Crystal  Space group  Theory  Onset of strong absorption (10 per μm) [eV]  Reflectance at 589 nm [%]  Refractive index at 589 nm  Extinction coefficient at 589 nm  Refractive index at 193 nm  Extinction coefficient at 193 nm
ordered ThTlAuSe2.5S0.5  Amm2  HSE06  2.949  29.62  3.388  0.000  1.820  2.012